Relaxed structures from a DFT study of Al substituting for Mo at the coincidence interface of tetragonal MoSi2(110) with Ru(0001)

They can include metastable forms and reference structures, such as a clean host or a free molecule. Learned potentials proposed many of the starting structures, and made any amorphous part.

A periodic cell (Mo42Ru76Si84), relaxed in r2SCAN with the first 40 atoms held:
202
Lattice="11.2827 3.9183 0 2.2264 11.755 0 -0.1415 0.4858 22.0889" pbc="T T T"
Ru 4.517 6.763 18.339
Ru 7.718 11.385 18.328
Ru 2.118 11.882 18.348
Ru 8.414 4.146 18.404
Ru 5.794 4.339 18.433
Ru 3.049 4.601 18.406
Ru 10.044 6.391 18.44
Ru 10.327 11.201 18.42
Ru 9.198 13.716 18.431
Ru 4.152 2.087 18.53
Ru 1.459 2.294 18.458
Ru 1.868 7.049 18.457
Ru 11.603 8.72 18.48
Ru 8.821 8.961 18.473
Ru 7.291 6.722 18.571
Ru 6.128 9.218 18.63
Ru 3.401 9.275 18.559
Ru 4.854 11.588 18.589
Ru 11.992 13.379 18.613
Si 0.218 2.161 20.59
Si 4.746 4.825 20.564
Si 9.343 4.796 20.554
Si 2.537 6.048 20.6
Si 4.74 10 20.601
Si 9.266 10.03 20.606
Si 9.257 12.56 20.561
Mo 2.497 3.477 20.746
Mo 4.809 7.426 20.72
Si 2.464 8.647 20.668
Si 7.117 8.63 20.689
Mo 2.495 11.251 20.725
Mo 6.958 11.342 20.727
Mo 11.532 11.267 20.733
Si 4.717 12.712 20.682
Si 4.84 2.19 20.785
Mo 7.038 3.479 20.784
Si 7.064 5.976 20.786
Mo 9.29 7.379 20.767
Si 11.446 14.008 20.783
Si 11.501 8.676 20.881
Si 3.802 6.258 0.837
Si 6.026 10.169 0.843
Si 3.758 11.46 0.848
Si 8.267 11.47 0.842
Si 1.531 2.329 0.871
Si 6.072 2.341 0.899
Si 3.788 3.634 0.86
Si 8.315 3.631 0.867
Mo 1.542 4.947 0.883
Mo 6.041 4.947 0.889
Mo 10.572 4.933 0.889
Si 8.316 6.247 0.884
Si 1.515 7.546 0.862
Si 10.529 7.538 0.918
Si 6.041 7.556 0.863
Mo 3.784 8.852 0.868
Mo 8.285 8.872 0.872
Si 10.553 10.169 0.859
Mo 6.011 12.783 0.875
Mo 10.54 12.758 0.88
Si 12.815 14.081 0.876
Si 0.403 1.664 3.13
Mo 2.669 2.983 3.139
Mo 7.188 2.98 3.141
Si 4.932 4.294 3.139
Si 9.457 4.291 3.134
Si 2.658 5.59 3.141
Si 7.164 5.586 3.13
Mo 4.917 6.9 3.138
Mo 9.432 6.901 3.144
Si 2.671 8.212 3.123
Si 7.181 8.217 3.122
Si 11.709 8.214 3.138
Si 4.898 9.505 3.123
Si 9.414 9.51 3.126
Mo 2.651 10.814 3.137
Mo 7.162 10.82 3.134
Mo 11.683 10.816 3.137
Si 4.911 12.129 3.135
Si 9.426 12.128 3.132
Si 7.14 13.424 3.136
Si 11.663 13.418 3.126
Si 1.559 2.334 5.408
Si 6.075 2.339 5.405
Si 3.786 3.628 5.409
Si 8.311 3.628 5.396
Mo 1.54 4.942 5.396
Mo 6.055 4.944 5.393
Mo 10.577 4.936 5.393
Si 8.323 6.248 5.396
Si 3.803 6.252 5.4
Si 1.526 7.546 5.392
Si 6.03 7.544 5.386
Si 10.56 7.541 5.399
Mo 3.789 8.857 5.398
Mo 8.307 8.858 5.385
Si 6.053 10.177 5.401
Si 10.578 10.174 5.389
Si 3.771 11.466 5.398
Si 8.282 11.467 5.395
Mo 6.032 12.779 5.395
Mo 10.551 12.776 5.389
Si 12.825 14.089 5.396
Mo 7.195 2.996 7.645
Mo 9.449 6.894 7.645
Si 7.203 8.219 7.599
Si 9.431 9.515 7.612
Mo 7.171 10.822 7.649
Mo 11.691 10.806 7.646
Si 11.665 13.417 7.633
Si 0.425 1.673 7.683
Mo 2.671 2.988 7.662
Si 4.938 4.29 7.667
Si 9.468 4.289 7.677
Si 2.657 5.582 7.696
Si 7.184 5.586 7.659
Mo 4.93 6.904 7.67
Si 2.672 8.207 7.679
Si 11.697 8.2 7.665
Si 4.931 9.508 7.67
Mo 2.672 10.809 7.661
Si 4.926 12.133 7.687
Si 9.423 12.127 7.666
Si 7.149 13.43 7.658
Ru 8.338 8.855 9.696
Si 6.146 7.556 9.8
Si 10.573 10.278 9.849
Mo 10.554 12.764 9.833
Si 8.378 13.978 9.846
Si 12.752 14.067 9.836
Mo 1.5 4.9 9.891
Mo 10.617 4.92 9.878
Mo 6.064 4.969 9.87
Si 8.327 6.167 9.949
Si 10.448 7.645 9.923
Mo 3.825 8.846 9.884
Mo 6.044 12.825 9.896
Si 1.563 2.323 10.018
Si 3.847 3.673 9.963
Si 3.777 6.279 10.018
Si 6.098 10.158 10.046
Si 3.814 11.375 9.953
Si 8.332 3.671 10.058
Si 1.577 7.511 10.071
Si 8.262 11.391 10.054
Ru 5.546 2.869 11.994
Ru 11.428 7.043 11.977
Ru 10.235 9.523 12.04
Ru 3.608 12.495 12.046
Ru 2.875 3.036 12.061
Ru 7.49 9.85 12.143
Ru 2.107 10.23 12.11
Ru 7.216 5.058 12.19
Ru 4.404 5.273 12.156
Mo 8.698 7.337 12.19
Ru 5.904 7.555 12.173
Ru 3.204 7.732 12.222
Ru 4.806 10.037 12.177
Ru 11.764 11.908 12.184
Ru 9.126 12.098 12.204
Ru 10.576 14.288 12.188
Ru 9.843 4.842 12.277
Ru 1.74 5.561 12.275
Ru 6.363 12.218 12.273
Ru 4.196 2.104 14.246
Ru 10.041 6.464 14.242
Ru 11.556 8.697 14.216
Ru 6.082 9.13 14.249
Ru 10.379 11.126 14.231
Ru 2.173 11.803 14.249
Ru 9.129 13.703 14.241
Ru 1.471 2.318 14.255
Ru 8.444 4.151 14.325
Ru 5.771 4.37 14.276
Ru 2.991 4.555 14.262
Ru 7.273 6.664 14.254
Ru 4.544 6.839 14.259
Ru 1.808 7.085 14.344
Ru 8.815 8.909 14.271
Ru 3.369 9.334 14.28
Ru 7.644 11.364 14.31
Ru 4.887 11.606 14.278
Ru 11.944 13.461 14.254
Ru 2.892 2.994 16.346
Ru 9.887 4.869 16.294
Ru 4.447 5.233 16.281
Ru 8.719 7.338 16.348
Ru 11.772 11.877 16.346
Ru 9.095 12.099 16.273
Ru 5.597 2.784 16.367
Ru 7.169 5.118 16.389
Ru 1.702 5.479 16.376
Ru 11.46 7.133 16.375
Ru 5.975 7.561 16.395
Ru 3.261 7.773 16.356
Ru 10.255 9.582 16.375
Ru 7.495 9.777 16.363
Ru 4.789 10.013 16.369
Ru 2.063 10.226 16.379
Ru 6.317 12.28 16.377
Ru 3.598 12.486 16.351
Ru 10.633 14.3 16.367

A slab (AlMo41Ru76Si84), relaxed in r2SCAN with the first 40 atoms held:
202
Lattice="11.2827 3.9183 0 2.2264 11.755 0 0 0 32.8" pbc="T T F"
Ru 11.174 4.045 12.641
Ru 4.517 6.763 12.632
Ru 7.718 11.385 12.621
Ru 8.414 4.146 12.697
Ru 5.794 4.339 12.726
Ru 3.049 4.601 12.699
Ru 10.044 6.391 12.733
Ru 10.327 11.201 12.713
Ru 9.198 13.716 12.724
Ru 4.152 2.087 12.823
Ru 1.459 2.294 12.751
Ru 1.868 7.049 12.75
Ru 11.603 8.72 12.773
Ru 8.821 8.961 12.766
Ru 7.291 6.722 12.864
Ru 6.128 9.218 12.923
Ru 3.401 9.275 12.852
Ru 4.854 11.588 12.882
Ru 11.992 13.379 12.906
Si 9.343 4.796 14.847
Si 4.746 4.825 14.857
Si 2.537 6.048 14.893
Si 11.501 6.079 14.883
Si 4.74 10 14.894
Si 9.266 10.03 14.899
Si 9.257 12.56 14.854
Si 2.491 0.957 14.975
Mo 2.497 3.477 15.039
Mo 4.809 7.426 15.013
Si 2.464 8.647 14.961
Si 7.117 8.63 14.982
Mo 2.495 11.251 15.018
Mo 6.958 11.342 15.02
Mo 11.532 11.267 15.026
Si 4.84 2.19 15.078
Mo 7.038 3.479 15.077
Si 7.064 5.976 15.079
Mo 9.29 7.379 15.06
Si 11.446 14.008 15.076
Si 11.501 8.676 15.174
Ru 1.372 0.729 6.511
Ru 5.634 2.796 6.507
Ru 2.914 2.999 6.505
Ru 9.909 4.867 6.519
Ru 7.189 5.071 6.51
Ru 4.446 5.258 6.515
Ru 1.714 5.476 6.505
Ru 11.454 7.127 6.506
Ru 8.715 7.33 6.509
Ru 5.991 7.542 6.511
Ru 3.256 7.749 6.511
Ru 10.263 9.6 6.507
Ru 7.521 9.809 6.51
Ru 4.792 10.016 6.5
Ru 2.057 10.22 6.51
Ru 11.8 11.878 6.505
Ru 9.079 12.08 6.518
Ru 6.332 12.277 6.511
Ru 10.61 14.334 6.508
Ru 4.21 2.101 8.541
Ru 1.479 2.312 8.541
Ru 11.229 3.955 8.535
Ru 8.477 4.163 8.547
Ru 5.77 4.367 8.541
Ru 3.004 4.572 8.527
Ru 10.029 6.458 8.531
Ru 7.293 6.657 8.547
Ru 4.568 6.859 8.534
Ru 1.827 7.06 8.541
Ru 11.568 8.707 8.527
Ru 8.835 8.914 8.54
Ru 6.091 9.121 8.54
Ru 3.37 9.335 8.532
Ru 10.39 11.171 8.528
Ru 7.628 11.384 8.539
Ru 4.909 11.586 8.538
Ru 11.925 13.449 8.547
Ru 9.183 13.671 8.541
Ru 1.382 0.717 10.647
Ru 2.901 2.999 10.631
Ru 9.895 4.87 10.58
Ru 4.45 5.242 10.569
Ru 8.72 7.341 10.646
Ru 3.259 7.77 10.64
Ru 7.504 9.788 10.649
Ru 11.8 11.869 10.638
Ru 9.089 12.091 10.574
Ru 5.611 2.781 10.663
Ru 7.18 5.116 10.667
Ru 1.713 5.49 10.664
Ru 11.459 7.13 10.671
Ru 5.987 7.553 10.669
Ru 10.257 9.593 10.675
Ru 4.789 10.014 10.657
Ru 2.063 10.216 10.676
Ru 6.318 12.281 10.67
Ru 10.644 14.311 10.664
Si 3.641 4.119 17.241
Si 8.166 4.116 17.249
Si 3.656 6.744 17.218
Si 5.895 8.04 17.246
Si 5.881 10.653 17.222
Si 10.404 10.653 17.241
Si 3.61 11.944 17.229
Si 12.647 11.948 17.242
Si 8.121 11.955 17.224
Mo 3.638 1.513 17.261
Si 1.382 2.814 17.251
Si 5.926 2.827 17.28
Mo 1.394 5.43 17.268
Mo 5.894 5.431 17.274
Mo 10.423 5.419 17.277
Si 8.169 6.733 17.266
Si 10.381 8.023 17.3
Mo 3.636 9.336 17.252
Mo 8.138 9.357 17.26
Mo 10.393 13.243 17.266
Si 12.667 14.566 17.258
Si 4.764 2.152 19.517
Mo 2.516 3.466 19.526
Mo 7.035 3.465 19.531
Si 4.781 4.78 19.522
Si 9.302 4.773 19.517
Si 2.505 6.073 19.523
Si 7.013 6.072 19.516
Si 11.533 6.065 19.513
Mo 4.766 7.383 19.525
Mo 9.279 7.384 19.535
Si 2.515 8.693 19.494
Si 7.031 8.7 19.511
Si 11.553 8.698 19.521
Si 4.748 9.989 19.493
Si 9.262 9.993 19.519
Mo 2.496 11.298 19.524
Mo 7.01 11.305 19.52
Mo 11.529 11.297 19.524
Si 4.758 12.612 19.515
Si 9.275 12.611 19.52
Si 11.508 13.902 19.51
Mo 3.651 1.501 21.783
Si 1.398 2.814 21.779
Si 5.913 2.815 21.786
Si 3.635 4.112 21.781
Si 8.151 4.112 21.787
Mo 1.381 5.427 21.785
Mo 5.894 5.432 21.792
Mo 10.422 5.413 21.79
Si 3.646 6.734 21.779
Si 8.163 6.734 21.789
Si 5.886 8.031 21.776
Si 10.402 8.031 21.789
Mo 3.63 9.341 21.769
Mo 8.144 9.346 21.786
Si 5.904 10.658 21.76
Si 10.407 10.653 21.79
Si 3.615 11.949 21.777
Si 8.133 11.948 21.788
Si 12.638 11.944 21.762
Mo 10.397 13.255 21.785
Si 12.656 14.569 21.776
Mo 2.516 3.463 24.016
Mo 7.034 3.452 24.022
Mo 9.282 7.392 24.023
Si 2.497 8.686 23.955
Si 4.763 9.996 23.955
Si 4.758 2.145 24.068
Si 4.791 4.766 24.061
Si 9.301 4.785 24.064
Si 2.501 6.06 24.065
Si 7.014 6.059 24.065
Si 11.525 6.079 24.061
Mo 4.752 7.402 24.061
Si 7.039 8.69 24.071
Si 11.557 8.7 24.07
Si 9.261 9.983 24.079
Mo 2.507 11.28 24.059
Mo 6.998 11.289 24.051
Mo 11.544 11.311 24.051
Si 4.759 12.622 24.064
Si 9.281 12.617 24.079
Si 11.503 13.91 24.07
Mo 3.626 1.496 26.215
Mo 1.406 5.43 26.217
Mo 5.909 5.389 26.201
Mo 10.407 5.455 26.201
Al 3.63 9.34 26.192
Mo 8.136 9.323 26.225
Mo 10.406 13.276 26.224
Si 5.928 2.799 26.308
Si 1.407 2.864 26.311
Si 3.626 4.062 26.311
Si 8.116 4.112 26.315
Si 3.707 6.592 26.331
Si 8.2 6.732 26.316
Si 5.969 7.899 26.335
Si 10.388 8.045 26.309
Si 5.965 10.687 26.348
Si 10.42 10.657 26.35
Si 8.122 11.943 26.349
Si 12.576 11.913 26.349
Si 3.552 12.09 26.329
Si 12.573 14.7 26.333

A slab (AlMo41Ru76Si84), relaxed in r2SCAN with the first 40 atoms held:
202
Lattice="11.2827 3.9183 0 2.2264 11.755 0 0 0 32.8" pbc="T T F"
Ru 11.174 4.045 12.641
Ru 4.517 6.763 12.632
Ru 7.718 11.385 12.621
Ru 8.414 4.146 12.697
Ru 5.794 4.339 12.726
Ru 3.049 4.601 12.699
Ru 10.044 6.391 12.733
Ru 10.327 11.201 12.713
Ru 9.198 13.716 12.724
Ru 4.152 2.087 12.823
Ru 1.459 2.294 12.751
Ru 1.868 7.049 12.75
Ru 11.603 8.72 12.773
Ru 8.821 8.961 12.766
Ru 7.291 6.722 12.864
Ru 6.128 9.218 12.923
Ru 3.401 9.275 12.852
Ru 4.854 11.588 12.882
Ru 11.992 13.379 12.906
Si 9.343 4.796 14.847
Si 4.746 4.825 14.857
Si 2.537 6.048 14.893
Si 11.501 6.079 14.883
Si 4.74 10 14.894
Si 9.266 10.03 14.899
Si 9.257 12.56 14.854
Si 2.491 0.957 14.975
Mo 2.497 3.477 15.039
Mo 4.809 7.426 15.013
Si 2.464 8.647 14.961
Si 7.117 8.63 14.982
Mo 2.495 11.251 15.018
Mo 6.958 11.342 15.02
Mo 11.532 11.267 15.026
Si 4.84 2.19 15.078
Mo 7.038 3.479 15.077
Si 7.064 5.976 15.079
Mo 9.29 7.379 15.06
Si 11.446 14.008 15.076
Si 11.501 8.676 15.174
Al 3.371 9.332 4.681
Ru 1.373 0.739 6.506
Ru 5.633 2.796 6.503
Ru 2.923 2.999 6.503
Ru 9.912 4.866 6.517
Ru 7.185 5.066 6.509
Ru 4.446 5.265 6.516
Ru 1.714 5.477 6.503
Ru 11.441 7.12 6.501
Ru 8.715 7.342 6.504
Ru 5.999 7.534 6.508
Ru 3.244 7.651 6.487
Ru 10.276 9.592 6.503
Ru 7.522 9.805 6.51
Ru 4.887 10.063 6.471
Ru 1.971 10.274 6.486
Ru 11.79 11.872 6.502
Ru 9.073 12.087 6.517
Ru 6.333 12.277 6.511
Ru 10.611 14.332 6.508
Ru 4.212 2.105 8.541
Ru 1.48 2.314 8.531
Ru 11.233 3.968 8.543
Ru 8.474 4.165 8.546
Ru 5.772 4.365 8.541
Ru 3.003 4.569 8.526
Ru 10.023 6.46 8.53
Ru 7.296 6.656 8.539
Ru 4.578 6.857 8.545
Ru 1.813 7.056 8.549
Ru 11.568 8.698 8.525
Ru 8.842 8.915 8.538
Ru 6.097 9.113 8.548
Ru 3.373 9.335 8.514
Ru 10.387 11.17 8.522
Ru 7.632 11.385 8.538
Ru 4.905 11.593 8.546
Ru 9.178 13.672 8.54
Ru 11.917 13.438 8.557
Ru 1.385 0.715 10.65
Ru 2.898 2.999 10.632
Ru 9.891 4.871 10.581
Ru 4.449 5.237 10.57
Ru 8.718 7.34 10.646
Ru 3.256 7.771 10.63
Ru 7.506 9.79 10.649
Ru 4.788 10.012 10.65
Ru 11.801 11.867 10.642
Ru 9.091 12.09 10.574
Ru 5.611 2.78 10.664
Ru 7.181 5.118 10.668
Ru 1.714 5.486 10.664
Ru 11.46 7.128 10.672
Ru 5.987 7.554 10.674
Ru 10.258 9.595 10.677
Ru 2.065 10.216 10.665
Ru 6.319 12.281 10.67
Ru 10.642 14.313 10.664
Si 3.641 4.12 17.241
Si 8.167 4.117 17.248
Si 3.655 6.746 17.221
Si 5.894 8.042 17.248
Si 5.879 10.654 17.225
Si 10.405 10.655 17.245
Si 3.61 11.945 17.232
Si 8.12 11.956 17.227
Si 12.649 11.95 17.246
Mo 3.637 1.514 17.258
Si 1.382 2.815 17.251
Si 5.926 2.827 17.28
Mo 1.394 5.432 17.266
Mo 5.894 5.432 17.27
Mo 10.423 5.42 17.272
Si 8.168 6.734 17.266
Si 10.381 8.025 17.299
Mo 3.636 9.338 17.252
Mo 8.138 9.359 17.257
Mo 10.392 13.243 17.264
Si 12.667 14.566 17.259
Si 4.763 2.153 19.515
Mo 2.516 3.468 19.522
Mo 7.035 3.466 19.526
Si 4.78 4.783 19.521
Si 9.302 4.775 19.517
Si 2.505 6.078 19.523
Si 7.012 6.075 19.516
Si 11.533 6.067 19.512
Mo 4.767 7.382 19.518
Mo 9.278 7.388 19.529
Si 2.517 8.698 19.511
Si 7.029 8.704 19.511
Si 11.552 8.701 19.519
Si 4.745 9.989 19.51
Si 9.261 9.996 19.519
Mo 2.493 11.303 19.517
Mo 7.008 11.305 19.521
Mo 11.531 11.302 19.525
Si 4.757 12.612 19.515
Si 9.274 12.612 19.519
Si 11.509 13.903 19.511
Mo 3.653 1.504 21.779
Si 1.397 2.816 21.775
Si 5.912 2.82 21.78
Si 3.634 4.117 21.777
Si 8.151 4.116 21.782
Mo 1.377 5.43 21.78
Mo 5.895 5.433 21.784
Mo 10.42 5.418 21.782
Si 3.64 6.746 21.775
Si 8.162 6.736 21.784
Si 5.881 8.042 21.774
Si 10.402 8.032 21.783
Mo 3.629 9.345 21.768
Mo 8.147 9.349 21.783
Si 5.887 10.651 21.796
Si 10.411 10.659 21.785
Si 3.619 11.943 21.774
Si 8.128 11.948 21.783
Si 12.654 11.957 21.797
Mo 10.392 13.258 21.782
Si 12.66 14.565 21.773
Mo 2.516 3.467 24.014
Mo 7.028 3.467 24.018
Si 2.494 6.064 24.045
Mo 4.76 7.392 24.019
Mo 9.286 7.385 24.019
Si 7.046 8.696 24.05
Mo 2.498 11.297 24.018
Si 4.765 12.625 24.044
Si 11.494 13.912 24.049
Si 4.757 2.156 24.06
Si 4.789 4.782 24.061
Si 9.302 4.783 24.064
Si 7.012 6.069 24.065
Si 11.525 6.07 24.061
Si 2.539 8.716 24.1
Si 11.557 8.697 24.061
Si 4.719 9.974 24.101
Si 9.268 9.985 24.075
Mo 6.997 11.292 24.057
Mo 11.543 11.315 24.057
Si 9.272 12.622 24.074
Mo 3.649 1.524 26.21
Mo 1.383 5.41 26.212
Mo 10.435 5.388 26.213
Mo 5.879 5.463 26.213
Si 3.644 6.702 26.244
Si 5.91 8.022 26.247
Mo 8.173 9.323 26.217
Si 3.614 11.985 26.243
Mo 10.367 13.284 26.217
Si 12.632 14.583 26.246
Si 1.421 2.822 26.292
Si 5.927 2.847 26.283
Si 3.611 4.112 26.292
Si 8.123 4.104 26.304
Si 8.192 6.747 26.306
Si 10.387 8.004 26.284
Si 5.928 10.66 26.332
Si 10.455 10.685 26.34
Si 8.085 11.922 26.339
Si 12.612 11.947 26.332

A slab (AlMo41Ru76Si84), relaxed in r2SCAN with the first 40 atoms held:
202
Lattice="11.2827 3.9183 0 2.2264 11.755 0 0 0 32.8" pbc="T T F"
Ru 11.174 4.045 12.641
Ru 4.517 6.763 12.632
Ru 7.718 11.385 12.621
Ru 8.414 4.146 12.697
Ru 5.794 4.339 12.726
Ru 3.049 4.601 12.699
Ru 10.044 6.391 12.733
Ru 10.327 11.201 12.713
Ru 9.198 13.716 12.724
Ru 4.152 2.087 12.823
Ru 1.459 2.294 12.751
Ru 1.868 7.049 12.75
Ru 11.603 8.72 12.773
Ru 8.821 8.961 12.766
Ru 7.291 6.722 12.864
Ru 6.128 9.218 12.923
Ru 3.401 9.275 12.852
Ru 4.854 11.588 12.882
Ru 11.992 13.379 12.906
Si 9.343 4.796 14.847
Si 4.746 4.825 14.857
Si 2.537 6.048 14.893
Si 11.501 6.079 14.883
Si 4.74 10 14.894
Si 9.266 10.03 14.899
Si 9.257 12.56 14.854
Si 2.491 0.957 14.975
Mo 2.497 3.477 15.039
Mo 4.809 7.426 15.013
Si 2.464 8.647 14.961
Si 7.117 8.63 14.982
Mo 2.495 11.251 15.018
Mo 6.958 11.342 15.02
Mo 11.532 11.267 15.026
Si 4.84 2.19 15.078
Mo 7.038 3.479 15.077
Si 7.064 5.976 15.079
Mo 9.29 7.379 15.06
Si 11.446 14.008 15.076
Si 11.501 8.676 15.174
Al 4.703 8.453 4.642
Ru 1.365 0.731 6.514
Ru 5.641 2.805 6.504
Ru 2.913 3.007 6.503
Ru 9.914 4.864 6.517
Ru 7.185 5.069 6.513
Ru 4.446 5.255 6.509
Ru 1.718 5.472 6.506
Ru 11.454 7.129 6.502
Ru 8.723 7.337 6.511
Ru 6.048 7.493 6.486
Ru 3.194 7.715 6.483
Ru 10.257 9.597 6.504
Ru 7.524 9.809 6.5
Ru 4.789 10.099 6.468
Ru 2.056 10.226 6.503
Ru 11.801 11.89 6.507
Ru 9.067 12.078 6.515
Ru 6.343 12.277 6.513
Ru 10.616 14.325 6.504
Ru 4.215 2.105 8.536
Ru 1.478 2.317 8.538
Ru 11.226 3.959 8.534
Ru 8.478 4.158 8.544
Ru 5.771 4.364 8.541
Ru 3.005 4.569 8.525
Ru 10.035 6.458 8.53
Ru 4.566 6.854 8.532
Ru 11.566 8.705 8.525
Ru 8.839 8.917 8.537
Ru 6.092 9.122 8.539
Ru 3.371 9.335 8.533
Ru 10.387 11.174 8.524
Ru 7.632 11.384 8.539
Ru 11.924 13.452 8.546
Ru 9.183 13.671 8.538
Ru 7.306 6.651 8.565
Ru 1.815 7.057 8.557
Ru 4.912 11.596 8.556
Ru 1.381 0.719 10.646
Ru 2.903 3 10.632
Ru 9.894 4.87 10.58
Ru 4.45 5.242 10.567
Ru 8.724 7.343 10.647
Ru 3.262 7.77 10.633
Ru 7.503 9.787 10.646
Ru 4.791 10.014 10.65
Ru 11.799 11.872 10.64
Ru 9.089 12.092 10.573
Ru 5.611 2.781 10.662
Ru 7.179 5.114 10.668
Ru 1.714 5.488 10.665
Ru 11.459 7.131 10.672
Ru 5.982 7.551 10.659
Ru 10.256 9.594 10.675
Ru 2.065 10.216 10.673
Ru 6.319 12.284 10.671
Ru 10.645 14.311 10.665
Si 3.641 4.12 17.241
Si 8.167 4.117 17.248
Si 3.655 6.745 17.221
Si 5.894 8.041 17.248
Si 5.879 10.653 17.225
Si 10.405 10.655 17.245
Si 3.61 11.944 17.232
Si 12.649 11.95 17.246
Si 8.12 11.955 17.227
Mo 3.637 1.513 17.258
Si 1.382 2.814 17.251
Si 5.926 2.826 17.28
Mo 1.394 5.432 17.266
Mo 5.894 5.432 17.27
Mo 10.423 5.42 17.272
Si 8.168 6.734 17.266
Si 10.381 8.025 17.299
Mo 3.636 9.337 17.252
Mo 8.138 9.358 17.257
Mo 10.392 13.243 17.264
Si 12.667 14.566 17.259
Si 4.763 2.153 19.515
Mo 2.516 3.468 19.522
Mo 7.035 3.465 19.526
Si 4.78 4.782 19.521
Si 9.302 4.774 19.517
Si 2.505 6.077 19.523
Si 7.012 6.074 19.516
Si 11.533 6.066 19.512
Mo 4.767 7.382 19.518
Mo 9.278 7.387 19.529
Si 2.517 8.697 19.511
Si 7.029 8.703 19.511
Si 11.552 8.701 19.519
Si 4.745 9.988 19.509
Si 9.261 9.995 19.519
Mo 2.493 11.303 19.517
Mo 7.008 11.305 19.521
Mo 11.531 11.301 19.526
Si 4.757 12.612 19.515
Si 9.274 12.612 19.519
Si 11.509 13.902 19.511
Mo 3.653 1.503 21.778
Si 1.397 2.815 21.775
Si 5.912 2.819 21.78
Si 3.634 4.117 21.777
Si 8.151 4.115 21.781
Mo 1.377 5.43 21.78
Mo 5.895 5.433 21.784
Mo 10.42 5.418 21.782
Si 3.64 6.746 21.775
Si 8.162 6.735 21.783
Si 5.881 8.041 21.774
Si 10.402 8.032 21.783
Mo 3.629 9.344 21.768
Mo 8.147 9.349 21.783
Si 5.887 10.65 21.796
Si 10.411 10.658 21.785
Si 3.619 11.942 21.774
Si 8.128 11.947 21.783
Si 12.654 11.956 21.797
Mo 10.393 13.257 21.782
Si 12.66 14.564 21.773
Mo 2.516 3.466 24.014
Mo 7.028 3.466 24.018
Si 2.494 6.063 24.045
Mo 4.76 7.391 24.019
Mo 9.286 7.384 24.019
Si 7.046 8.695 24.05
Mo 2.498 11.296 24.018
Si 4.765 12.624 24.044
Si 11.495 13.911 24.049
Si 4.757 2.155 24.06
Si 4.789 4.781 24.061
Si 9.302 4.782 24.064
Si 7.012 6.068 24.065
Si 11.525 6.069 24.061
Si 2.539 8.715 24.1
Si 11.557 8.696 24.061
Si 4.719 9.973 24.101
Si 9.268 9.985 24.075
Mo 6.997 11.292 24.057
Mo 11.543 11.314 24.057
Si 9.272 12.621 24.074
Mo 3.649 1.523 26.21
Mo 1.383 5.409 26.212
Mo 10.435 5.388 26.213
Mo 5.879 5.462 26.213
Si 3.644 6.702 26.244
Si 5.91 8.022 26.247
Mo 8.173 9.322 26.217
Si 3.614 11.985 26.243
Mo 10.367 13.283 26.217
Si 12.632 14.583 26.246
Si 1.421 2.821 26.292
Si 5.927 2.846 26.283
Si 3.611 4.111 26.292
Si 8.123 4.104 26.304
Si 8.192 6.746 26.306
Si 10.387 8.004 26.284
Si 5.928 10.659 26.332
Si 10.455 10.684 26.34
Si 8.085 11.921 26.339
Si 12.612 11.947 26.332
